Computed values

At the r2SCAN+rVV10 level, CuClF2 [P-1] shows an effective electron mass at 3° to the [110] direction of 7.2 mₑ and an effective electron mass at 21° to the [101] direction of 23 mₑ. According to r2SCAN+rVV10, Sn2Se3S [P-1] has an effective electron mass at 4° to the [01−1] direction of 0.30 mₑ, an effective electron mass at 6° to the [011] direction of 0.34 mₑ and an electron effective mass m* along a direction tilted 6° from the reciprocal axis a* of 0.50 mₑ. According to DFT-r2SCAN, EuGdCuO4 (europium gadolinium copper oxide) [I4mm] has an in-plane electron effective mass m*ab of 0.58 mₑ. According to r2SCAN+rVV10, RbNpPo2 [R-3m] has an in-plane electron effective mass m*ab of 0.52 mₑ and an effective electron mass in the c direction of 1.1 mₑ. According to DFT-r2SCAN, TlC3H2S [P-1] has an electron effective mass at 16° from the b axis of 0.35 mₑ, an electron effective mass at 19° from the normal to the ab plane of 1.0 mₑ and an electron effective mass m* along a direction tilted 7° from the reciprocal axis a* of 2.2 mₑ. According to DFT-r2SCAN, Na3Dy3PaS8 (sodium dysprosium protactinium sulfide) [R-3m] has an in-plane electron effective mass m*ab of 0.94 mₑ and an effective electron mass in the c direction of 0.98 mₑ. At the r2SCAN+U level, MgGaVO4 [P4122] shows an in-plane electron effective mass m*ab of 3.4 mₑ and an effective electron mass in the c direction of 12 mₑ. According to r2SCAN+rVV10, KSrYCl6 (potassium strontium yttrium chloride) [P-31c] has an in-plane electron effective mass m*ab of 3.0 mₑ and an effective electron mass in the c direction of 11 mₑ. At the r2SCAN+rVV10 level, C12H12Cl4N2Pt [P-1] shows an electron effective mass me* at 3° from a of 0.85 mₑ, an electron effective mass at 16° from the b axis of 15 mₑ and an electron effective mass at 11° from the normal to the ab plane of 36 mₑ. According to r2SCAN+U, Mg2Mo3O8 [P63mc] has an in-plane electron effective mass m*ab of 7.4 mₑ and an effective electron mass in the c direction of 14 mₑ. At the DFT-r2SCAN level, iridium tetrafluoride [P212121] shows an effective electron mass in the c direction of 4.5 mₑ, an electron mass parallel to the a-axis of 9.6 mₑ and an effective electron mass in the b direction of 11 mₑ. At the r2SCAN+rVV10 level, POF [P21] shows an effective electron mass in the b direction of 0.78 mₑ, an electron effective mass along a direction 6° from [001] of 2.4 mₑ and an electron effective mass m* along a direction tilted 6° from the reciprocal axis a* of 12 mₑ. At the r2SCAN+rVV10 level, the K-Hg-Bi compound K4HgBi2 [R-3m] shows an in-plane electron effective mass m*ab of 0.27 mₑ and an effective electron mass in the c direction of 0.17 mₑ. At the DFT-r2SCAN level, Ge2OF5 [C2/m] shows an effective electron mass in the b direction of 0.47 mₑ, an electron effective mass me* at 11° from a of 0.57 mₑ and an electron effective mass at 11° from the normal to the ab plane of 0.79 mₑ. According to r2SCAN+rVV10, NaTlAg2Cl6 (sodium thallium silver chloride) [R3] has an in-plane electron effective mass m*ab of 0.62 mₑ and an effective electron mass in the c direction of 0.69 mₑ. According to DFT-r2SCAN, IrPS [Pca21] has an effective electron mass in the c direction of 0.56 mₑ, an electron mass parallel to the a-axis of 0.64 mₑ and an effective electron mass in the b direction of 0.69 mₑ.